First-principles data

[PBEsol] Y6NiPdAg4 (space group C2/m): polycrystalline longitudinal sound velocity = 4.177 km s⁻¹, speed of sound (shear waves, polycrystal) = 2.111 km s⁻¹, Θ_D (elastic) = 252.0 K
[PET-MAD-S 1.6 (machine-learned potential)] Al2Rh6B (space group Fm-3m): polycrystalline longitudinal sound velocity = 6.136 km s⁻¹, speed of sound (shear waves, polycrystal) = 3.215 km s⁻¹, Θ_D (elastic) = 453.9 K
[MACE-MPA-0 (machine-learned potential)] VAlO4 (space group F-43m): polycrystalline longitudinal sound velocity = 8.255 km s⁻¹, speed of sound (shear waves, polycrystal) = 3.444 km s⁻¹, Θ_D (elastic) = 414.7 K
[PBEsol] Au4Ca4BiSb3 (space group P-43m): polycrystalline longitudinal sound velocity = 3.561 km s⁻¹, speed of sound (shear waves, polycrystal) = 1.924 km s⁻¹, Θ_D (elastic) = 217.2 K
[PBEsol] Cd3ZnMg2Se4Te2 (space group Cm): polycrystalline longitudinal sound velocity = 3.688 km s⁻¹, speed of sound (shear waves, polycrystal) = 1.760 km s⁻¹, Θ_D (elastic) = 192.8 K
[PBEsol] ZrIr2In (space group I4/mmm): polycrystalline longitudinal sound velocity = 4.842 km s⁻¹, speed of sound (shear waves, polycrystal) = 2.551 km s⁻¹, Θ_D (elastic) = 331.7 K
[PBEsol] Be4Mg2SeS5 (space group P1): polycrystalline longitudinal sound velocity = 6.999 km s⁻¹, speed of sound (shear waves, polycrystal) = 3.809 km s⁻¹, Θ_D (elastic) = 491.1 K
[PBEsol] Ga3Cd2LiSc6 (space group Immm): polycrystalline longitudinal sound velocity = 5.108 km s⁻¹, speed of sound (shear waves, polycrystal) = 2.907 km s⁻¹, Θ_D (elastic) = 358.7 K